Simulation summary

At the PBEsol level, a single Mo adatom on Cu(100) with Co in a quarter of its top layer (remark: not checked against measurements; a lower route may have been missed; functionals disagree on its spin; the added element's arrangement is assumed) shows an activation energy for adatom hopping along the easiest direction of 1.680 eV and a surface exchange barrier of 0.502 eV.